Simulation summary

NaNdTi₂O₆ (Pmc2₁, orthorhombic) / DFT (r2SCAN) / formation enthalpy: -3.32 eV atom⁻¹
LiSr2(BO3)F2 (P-421m) / DFT (r2SCAN) / formation enthalpy: -3.25 eV atom⁻¹
Ni₂SiS₃ (Imm2, orthorhombic) / DFT-PBEsol / formation enthalpy: -0.45 eV atom⁻¹
RbNaMg₂F₆ (R3, rhombohedral) / DFT-PBEsol / formation enthalpy: -3.22 eV atom⁻¹
Cs₈Hf₄SbF₂₁ (P3m1, trigonal) / DFT (r2SCAN) / formation enthalpy: -3.45 eV atom⁻¹
LiTeCl₂ (R3̄m, rhombohedral) / r²SCAN+D4 / formation enthalpy: -1.22 eV atom⁻¹
La₂(O₂)₃ (Pm3̄, cubic) / DFT (r2SCAN) / formation enthalpy: -2.21 eV atom⁻¹
SrAg2Br4 (I422) / r²SCAN+rVV10 / formation enthalpy: -1.22 eV atom⁻¹
NaCaSb (P4/nmm) / DFT (r2SCAN) / formation enthalpy: -0.95 eV atom⁻¹
La₈Pt₃Au₃ (R32, rhombohedral) / DFT (r2SCAN) / formation enthalpy: -0.93 eV atom⁻¹
NaTa(BO₃)₂ (P3̄, trigonal) / hybrid DFT (HSE06) / formation enthalpy: -2.59 eV atom⁻¹
CdCN2 (R-3m) / r²SCAN+D4 / formation enthalpy: -0.05 eV atom⁻¹
metaboric acid (HBO₂) (R3, rhombohedral) / DFT-PBEsol / formation enthalpy: -1.97 eV atom⁻¹; vs experimental value: HBO2 (phase not stated): formation enthalpy -794.25 kJ/mol (298.15 K)
LiSrAl3N4 (P-1) / DFT (r2SCAN) / formation enthalpy: -1.37 eV atom⁻¹
LiRh6Si4 (P-6m2) / DFT (r2SCAN) / formation enthalpy: -0.81 eV atom⁻¹
zircon-type NbBO₄ / r²SCAN+D4 / formation enthalpy: -2.84 eV atom⁻¹